Calculated properties

We ran hybrid DFT (HSE06) on the Ge_Zr–Oᵢ pair in monoclinic zirconium dioxide (charge +1, spin 1/2, about C1 symmetry, nucleus: Zr with 8 O at 2.05 to 2.84 Å, 2.84 Å from the atom with the most spin) (remark: the isotropic part lacks core polarization) and found that its b(⁹¹Zr) (axial hf coupling, A∥ = a + 2b) is 0.19 MHz.
When the Sc_Hf–Hᵢ pair in ordered Hf₀.₅Zr₀.₅O₂ [Pc] (polar orthorhombic phase, Hf and Zr in alternate (001) planes, charge -1, spin 1/2, about C1 symmetry, nucleus: Zr with 7 O at 2.04 to 2.29 Å, 3.55 Å from the atom with the most spin) is calculated with PBEsol on HSE06 geometries (remark: hardly checked against measurements for such a metal; this charge is never the stable one; the orbital term is left out, and may be large; the isotropic part lacks core polarization), the b(⁹¹Zr) (axial hf coupling, A∥ = a + 2b) is -0.67 MHz.